Simulation summary

We ran PET-MAD-S 1.6 (machine-learned potential) on a neutral vanadium monovacancy (site 1 of 4) in vanadium gallium carbide (V8GaC4) (P-1) (26-atom cell, from the pure elements) and found that its energy of formation is 3.59 eV.